Task: estimate the r²SCAN result for an O atom (bonded to 2 In and 2 Zn; 3.78 Å from the defect) at interstitial H (charge -1; as H on metal; nearest metals Zn at 1.6 Å, Zn at 2.6 Å, Ga at 2.7 Å, Zn at 3.1 Å and In at 3.1 Å) in amorphous InGaZnO4 of low density (5.24 g/cm³) (remark: not checked against measurements; a learned potential made the glass; usually not the lowest form at this charge; without the cell's charged background, about 0.2 eV higher per unit of positive charge; with the core hole its sign may differ).
Answer: initial-state O 1s binding-energy shift (relative to its element's mean in the defect-free film) 0.34 eV and initial-state O 1s binding-energy shift (relative to the same atom without the defect) -0.03 eV